Calculated properties

Calculations on single Sn atom on freestanding monolayer 1H-MoSe2 with a V_Mo defect with HSE06+rVV10 on r2SCAN+rVV10 geometries (remark: not checked against measurements; a trap on the path costs more to leave; leaving the opening costs more) yield an out-of-plane migration barrier through the layer from the landing site of 0.27 eV.
With rev-vdW-DF2 on r2SCAN+rVV10 geometries, we obtain for one Au atom on free-standing monolayer 1T-PtSe2 with one Pt vacancy (remark: not checked against measurements; a trap on the path costs more to leave; leaving the opening costs more; this method shows no barrier at that structure) an energy barrier for penetration through the sheet from above, measured from the landing site of -0.01 eV.
Calculations on single Pb atom on freestanding graphene with a H-terminated four-atom hole (one C and its three neighbours), one H on each of 6 rim atoms with RPBE on r2SCAN+rVV10 geometries (remark: not checked against measurements) yield an out-of-plane migration barrier through the layer from the landing site of 1.52 eV.
With HSE06+rVV10 on r2SCAN+rVV10 geometries, we obtain for one Ru atom on free-standing monolayer 1H-WSe2 with a vacancy of one W and three of its Se neighbours (cut from the upper face) (remark: not checked against measurements; assumes that the spin changes freely; leaving the opening costs more) an energy barrier for penetration through the sheet from above, measured from the landing site of 0.92 eV and an energy barrier for penetration through the sheet from below, measured from the landing site of 0.92 eV.
Calculations on one Ir atom on free-standing monolayer 1T-SnS2 with two S vacancies, one in each face and as close as they can be with RPBE on r2SCAN+rVV10 geometries (remark: not checked against measurements) yield an out-of-plane migration barrier through the layer from the landing site of 2.20 eV.
With r2SCAN+rVV10, we obtain for a single Ti atom on free-standing monolayer 1H-MoS2 doped with O at both S sites of one column (remark: not checked against measurements; a trap on the path costs more to leave; assumes that the spin changes freely) an out-of-plane migration barrier through the layer from the landing site of 2.24 eV.
Calculations on one Mo atom on free-standing monolayer 1H-MoSe2 with one Mo vacancy with HSE06+rVV10 on r2SCAN+rVV10 geometries (remark: not checked against measurements; a trap on the path costs more to leave; leaving the opening costs more; this method shows no barrier at that structure) yield an out-of-plane migration barrier through the layer from the landing site of -0.05 eV.
With RPBE on r2SCAN+rVV10 geometries, we obtain for one Y atom on free-standing graphene with a divacancy whose 4 rim atoms are alternately substituted by N and O (remark: not checked against measurements; leaving the opening costs more) an out-of-plane migration barrier through the layer from the landing site of 2.04 eV.
With HSE06+rVV10 on r2SCAN+rVV10 geometries, we obtain for single Pd atom on freestanding 1H-MoTe2 monolayer with one Te vacancy in the top Te layer (remark: not checked against measurements) an energy barrier for penetration through the sheet from above, measured from the landing site of 3.38 eV and an energy barrier for penetration through the sheet from below, measured from the landing site of 1.44 eV.
With rev-vdW-DF2, we obtain for single Y atom on freestanding monolayer 1H-TaS2 with a V_Ta defect (remark: not checked against measurements; a trap on the path costs more to leave; leaving the opening costs more) an out-of-plane migration barrier through the layer from the landing site of 0.08 eV.
Calculations on one Au atom on free-standing pristine monolayer 1H-MoS2 with rev-vdW-DF2 on r2SCAN+rVV10 geometries (remark: not checked against measurements) yield an out-of-plane migration barrier through the layer from the landing site of 6.19 eV.
Calculations on one Ru adatom on free-standing monolayer 1H-MoS2 with two S vacancies, one per face at the closest possible separation, under 2% biaxial tensile strain with RPBE on r2SCAN+rVV10 geometries (remark: not checked against measurements; assumes that the spin changes freely; leaving the opening costs more) yield an out-of-plane migration barrier through the layer from the landing site of 1.64 eV.